When MoAlO4 (C2/m, no. 12) is calculated with r2SCAN+U, the bulk modulus K is 256 GPa.

We ran r2SCAN on Pd3Zn4 (P-1) and found that its net spin moment is 0.00 μ_B/atom.

We ran r2SCAN on RbAu3Tl5 (P6/mmm) and found that its net spin moment is 0.00 μ_B/atom.

We ran DD-RSH-CAM with spin-orbit coupling on CsAgH2 (R-3c) and found that its calculated energy by which the lowest direct gap exceeds the band gap with the DD-RSH-CAM functional is 0.04 eV.

When TaKF6 (R-3, no. 148) is calculated with r2SCAN, the calculated VBM–CBM gap is 7.02 eV.

When CsNaO (P4/nmm) is calculated with r2SCAN, the mass density is 4.45 g/cc, the energy relative to competing phases is 12 meV atom⁻¹ and the E_coh per atom is 2.76 eV per atom.

We ran r2SCAN+rVV10 on TlS (R-3m) and found that its net spin moment is 0.00 μ_B/atom.

When Bi2Pb2Te5 (P-3m1, no. 164) is calculated with r2SCAN+rVV10, the mass density is 7.84 g/cc, the energy relative to competing phases is 4 meV atom⁻¹ and the E_coh per atom is 3.01 eV per atom. In the lab, Bi2Pb2Te5 (Pb2Bi2Se5 type, P-3m1) shows a density of 8.1 g/cm³ (film, from lattice parameters, electron diffraction).

When SnCsIO6 (P312, no. 149) is calculated with r2SCAN+rVV10, the net spin moment is 0.00 μ_B/atom.

When Ta2BaO6 (Amm2, no. 38) is calculated with r2SCAN, the net spin moment is 0.00 μ_B/atom.

When MnF4 (Cmce, no. 64) is calculated with r2SCAN+U, the max. atomic moment is 2.35 Bohr magnetons, the saturation magnetisation μ_0M_s is 0.00 T and the lowest energy among non-FM spin configurations, referenced to FM is -9.8 meV per magnetic atom.

We ran r2SCAN+rVV10 on Ni9Mn4Ge3 (Pm-3m, no. 221) and found that its max. atomic moment is 3.65 Bohr magnetons, its saturation magnetisation μ_0M_s is 1.16 T, its absolute spin polarisation at the Fermi level is 50 % and its lowest energy among non-FM spin configurations, referenced to FM is 17 meV per magnetic atom.

We ran PBE on LaSeI (R-3m, no. 166) and found that its volume is 41.2 Å³/atom.

We ran PET-OMAD, quasi-harmonic to first order (on a structure that the potential relaxed and DFT didn't) on YLi2NaP2 (P-3m1, no. 164) and found that its MLIP-predicted CLTE at T = 300 K, averaged over the three axes is 27.9 ppm/K, its mean Grüneisen constant at 300 K using a machine-learned force field is 1.61, its linear thermal expansion coefficient along the a axis at 300 K from a machine-learning potential is 14.3 ppm/K, its linear thermal expansivity parallel to b at T = 300 K (machine-learned force field) is 14.3 ppm/K and its coefficient of linear thermal expansion parallel to c at 300 K (machine learning force field) is 55.0 ppm/K.

When KAgBr3 (C2/m) is calculated with r2SCAN+rVV10, the net spin moment is 0.00 μ_B/atom.

When MoCeN3 (R-3c, no. 167) is calculated with r2SCAN, the formation energy from the elements is -1.07 eV per atom.